DFT results

SrLa3Al8 (space group #156) / r2SCAN / imaginary part of the dielectric constant due to interband transitions at 0.5 eV: 87 / imaginary part of the dielectric constant due to interband transitions at 0.75 eV: 52 / imaginary part of the dielectric constant due to interband transitions at 1 eV: 37 / imaginary part of the dielectric constant due to interband transitions at 1.25 eV: 32 / imaginary part of the dielectric constant due to interband transitions at 1.5 eV: 31 / imaginary part of the dielectric constant due to interband transitions at 2 eV: 26
LaMg2In2 (space group I4/mmm) / r2SCAN / imaginary part of the dielectric constant due to interband transitions at 0.5 eV: 43 / imaginary part of the dielectric constant due to interband transitions at 0.75 eV: 46 / imaginary part of the dielectric constant due to interband transitions at 1 eV: 34 / imaginary part of the dielectric constant due to interband transitions at 1.25 eV: 33 / imaginary part of the dielectric constant due to interband transitions at 1.5 eV: 23 / imaginary part of the dielectric constant due to interband transitions at 2 eV: 20
Sr3Rh8B6 (space group Fmmm) / r2SCAN / imaginary part of the dielectric constant due to interband transitions at 0.5 eV: 26 / imaginary part of the dielectric constant due to interband transitions at 0.75 eV: 21 / imaginary part of the dielectric constant due to interband transitions at 1 eV: 26 / imaginary part of the dielectric constant due to interband transitions at 1.25 eV: 24 / imaginary part of the dielectric constant due to interband transitions at 1.5 eV: 21 / imaginary part of the dielectric constant due to interband transitions at 2 eV: 16
Sr3Al2Si3 (space group #63) / r2SCAN / imaginary part of the dielectric constant due to interband transitions at 0.5 eV: 30 / imaginary part of the dielectric constant due to interband transitions at 0.75 eV: 25 / imaginary part of the dielectric constant due to interband transitions at 1 eV: 14 / imaginary part of the dielectric constant due to interband transitions at 1.25 eV: 9.0 / imaginary part of the dielectric constant due to interband transitions at 1.5 eV: 8.4 / imaginary part of the dielectric constant due to interband transitions at 2 eV: 13
MgFeP (space group #129) / r2SCAN / imaginary part of the dielectric constant due to interband transitions at 3 eV: 12 / imaginary part of the dielectric constant due to interband transitions at 5 eV: 13
La2Rh5Sb2 (space group #123) / r2SCAN / imaginary part of the dielectric constant due to interband transitions at 0.5 eV: 78 / imaginary part of the dielectric constant due to interband transitions at 0.75 eV: 57 / imaginary part of the dielectric constant due to interband transitions at 1 eV: 45 / imaginary part of the dielectric constant due to interband transitions at 1.25 eV: 32 / imaginary part of the dielectric constant due to interband transitions at 1.5 eV: 23 / imaginary part of the dielectric constant due to interband transitions at 2 eV: 17
Rb2Cu2ScS4 (space group #12) / r2SCAN / imaginary part of the dielectric constant due to interband transitions at 3 eV: 4.1 / imaginary part of the dielectric constant due to interband transitions at 5 eV: 4.4
Ca2MgAu9Zn2 (space group C222) / r2SCAN / imaginary part of the dielectric constant due to interband transitions at 0.5 eV: 63 / imaginary part of the dielectric constant due to interband transitions at 0.75 eV: 40 / imaginary part of the dielectric constant due to interband transitions at 1 eV: 37 / imaginary part of the dielectric constant due to interband transitions at 1.25 eV: 31 / imaginary part of the dielectric constant due to interband transitions at 1.5 eV: 29 / imaginary part of the dielectric constant due to interband transitions at 2 eV: 19
BaAg2InSn (space group #44) / r2SCAN / imaginary part of the dielectric constant due to interband transitions at 0.5 eV: 21 / imaginary part of the dielectric constant due to interband transitions at 0.75 eV: 21 / imaginary part of the dielectric constant due to interband transitions at 1 eV: 22 / imaginary part of the dielectric constant due to interband transitions at 1.25 eV: 22 / imaginary part of the dielectric constant due to interband transitions at 1.5 eV: 19 / imaginary part of the dielectric constant due to interband transitions at 2 eV: 22
MgAu2 (space group #63) / r2SCAN / imaginary part of the dielectric constant due to interband transitions at 0.5 eV: 57 / imaginary part of the dielectric constant due to interband transitions at 0.75 eV: 58 / imaginary part of the dielectric constant due to interband transitions at 1 eV: 37 / imaginary part of the dielectric constant due to interband transitions at 1.25 eV: 27 / imaginary part of the dielectric constant due to interband transitions at 1.5 eV: 21 / imaginary part of the dielectric constant due to interband transitions at 2 eV: 11
CaZr2Ir3 (space group #123) / r2SCAN / imaginary part of the dielectric constant due to interband transitions at 0.5 eV: 58 / imaginary part of the dielectric constant due to interband transitions at 0.75 eV: 43 / imaginary part of the dielectric constant due to interband transitions at 1 eV: 38 / imaginary part of the dielectric constant due to interband transitions at 1.25 eV: 30 / imaginary part of the dielectric constant due to interband transitions at 1.5 eV: 23 / imaginary part of the dielectric constant due to interband transitions at 2 eV: 13
Hf4N5 (space group I4/m) / r2SCAN / imaginary part of the dielectric constant due to interband transitions at 3 eV: 7.7 / imaginary part of the dielectric constant due to interband transitions at 5 eV: 5.7
Mg3Pt12Zn (space group #123) / r2SCAN / imaginary part of the dielectric constant due to interband transitions at 0.5 eV: 42 / imaginary part of the dielectric constant due to interband transitions at 0.75 eV: 33 / imaginary part of the dielectric constant due to interband transitions at 1 eV: 38 / imaginary part of the dielectric constant due to interband transitions at 1.25 eV: 37 / imaginary part of the dielectric constant due to interband transitions at 1.5 eV: 31 / imaginary part of the dielectric constant due to interband transitions at 2 eV: 24
Sc5Ni2Si (space group #140) / r2SCAN / imaginary part of the dielectric constant due to interband transitions at 3 eV: 14 / imaginary part of the dielectric constant due to interband transitions at 5 eV: 6.8
CaGaAl (space group #187) / r2SCAN / imaginary part of the dielectric constant due to interband transitions at 3 eV: 11 / imaginary part of the dielectric constant due to interband transitions at 5 eV: 4.6
TaNb6Al (space group #200) / r2SCAN / imaginary part of the dielectric constant due to interband transitions at 3 eV: 17 / imaginary part of the dielectric constant due to interband transitions at 5 eV: 11
MoGa5 (space group #182) / r2SCAN / imaginary part of the dielectric constant due to interband transitions at 0.5 eV: 11 / imaginary part of the dielectric constant due to interband transitions at 0.75 eV: 26 / imaginary part of the dielectric constant due to interband transitions at 1 eV: 34 / imaginary part of the dielectric constant due to interband transitions at 1.25 eV: 45 / imaginary part of the dielectric constant due to interband transitions at 1.5 eV: 35 / imaginary part of the dielectric constant due to interband transitions at 2 eV: 32
La5CuZn4 (space group P4/mmm) / r2SCAN / imaginary part of the dielectric constant due to interband transitions at 3 eV: 7.7 / imaginary part of the dielectric constant due to interband transitions at 5 eV: 6.8
Th2Co2Au (space group Cmmm) / r2SCAN / imaginary part of the dielectric constant due to interband transitions at 3 eV: 16 / imaginary part of the dielectric constant due to interband transitions at 5 eV: 10
Ca3PtIn3Si2 (space group #189) / r2SCAN / imaginary part of the dielectric constant due to interband transitions at 3 eV: 14 / imaginary part of the dielectric constant due to interband transitions at 5 eV: 5.8
CaAg2ZnGa (space group #44) / r2SCAN / imaginary part of the dielectric constant due to interband transitions at 0.5 eV: 63 / imaginary part of the dielectric constant due to interband transitions at 0.75 eV: 51 / imaginary part of the dielectric constant due to interband transitions at 1 eV: 28 / imaginary part of the dielectric constant due to interband transitions at 1.25 eV: 20 / imaginary part of the dielectric constant due to interband transitions at 1.5 eV: 26 / imaginary part of the dielectric constant due to interband transitions at 2 eV: 15
Mg3Pd4Zn4 (space group #139) / r2SCAN / imaginary part of the dielectric constant due to interband transitions at 0.5 eV: 71 / imaginary part of the dielectric constant due to interband transitions at 0.75 eV: 43 / imaginary part of the dielectric constant due to interband transitions at 1 eV: 33 / imaginary part of the dielectric constant due to interband transitions at 1.25 eV: 24 / imaginary part of the dielectric constant due to interband transitions at 1.5 eV: 12 / imaginary part of the dielectric constant due to interband transitions at 2 eV: 6.0
Ni6SbAs (space group #123) / r2SCAN / imaginary part of the dielectric constant due to interband transitions at 0.5 eV: 32 / imaginary part of the dielectric constant due to interband transitions at 0.75 eV: 23 / imaginary part of the dielectric constant due to interband transitions at 1 eV: 30 / imaginary part of the dielectric constant due to interband transitions at 1.25 eV: 48 / imaginary part of the dielectric constant due to interband transitions at 1.5 eV: 49 / imaginary part of the dielectric constant due to interband transitions at 2 eV: 21
Sc2AgC (space group #166) / r2SCAN / imaginary part of the dielectric constant due to interband transitions at 0.5 eV: 32 / imaginary part of the dielectric constant due to interband transitions at 0.75 eV: 20 / imaginary part of the dielectric constant due to interband transitions at 1 eV: 17 / imaginary part of the dielectric constant due to interband transitions at 1.25 eV: 13 / imaginary part of the dielectric constant due to interband transitions at 1.5 eV: 11 / imaginary part of the dielectric constant due to interband transitions at 2 eV: 13
MgGaSn2 (space group #65) / r2SCAN / imaginary part of the dielectric constant due to interband transitions at 3 eV: 11 / imaginary part of the dielectric constant due to interband transitions at 5 eV: 1.9
Cu2TiSn (space group #59) / r2SCAN / imaginary part of the dielectric constant due to interband transitions at 0.5 eV: 52 / imaginary part of the dielectric constant due to interband transitions at 0.75 eV: 36 / imaginary part of the dielectric constant due to interband transitions at 1 eV: 35 / imaginary part of the dielectric constant due to interband transitions at 1.25 eV: 23 / imaginary part of the dielectric constant due to interband transitions at 1.5 eV: 20 / imaginary part of the dielectric constant due to interband transitions at 2 eV: 15
SrZn3In9 (space group #12) / r2SCAN / imaginary part of the dielectric constant due to interband transitions at 0.5 eV: 153 / imaginary part of the dielectric constant due to interband transitions at 0.75 eV: 108 / imaginary part of the dielectric constant due to interband transitions at 1 eV: 97 / imaginary part of the dielectric constant due to interband transitions at 1.25 eV: 69 / imaginary part of the dielectric constant due to interband transitions at 1.5 eV: 46 / imaginary part of the dielectric constant due to interband transitions at 2 eV: 24
ZrVRu2 (space group #225) / r2SCAN / imaginary part of the dielectric constant due to interband transitions at 3 eV: 24 / imaginary part of the dielectric constant due to interband transitions at 5 eV: 16
VCr5Ge2 (space group P-4m2) / r2SCAN / imaginary part of the dielectric constant due to interband transitions at 0.5 eV: 48 / imaginary part of the dielectric constant due to interband transitions at 0.75 eV: 31 / imaginary part of the dielectric constant due to interband transitions at 1 eV: 31 / imaginary part of the dielectric constant due to interband transitions at 1.25 eV: 48 / imaginary part of the dielectric constant due to interband transitions at 1.5 eV: 48 / imaginary part of the dielectric constant due to interband transitions at 2 eV: 40
NbCu3 (space group #59) / r2SCAN / imaginary part of the dielectric constant due to interband transitions at 0.5 eV: 39 / imaginary part of the dielectric constant due to interband transitions at 0.75 eV: 40 / imaginary part of the dielectric constant due to interband transitions at 1 eV: 34 / imaginary part of the dielectric constant due to interband transitions at 1.25 eV: 31 / imaginary part of the dielectric constant due to interband transitions at 1.5 eV: 26 / imaginary part of the dielectric constant due to interband transitions at 2 eV: 26
MoPt2 (space group #63) / r2SCAN / imaginary part of the dielectric constant due to interband transitions at 3 eV: 30 / imaginary part of the dielectric constant due to interband transitions at 5 eV: 10
ScZnAl (space group #74) / r2SCAN / imaginary part of the dielectric constant due to interband transitions at 3 eV: 11 / imaginary part of the dielectric constant due to interband transitions at 5 eV: 14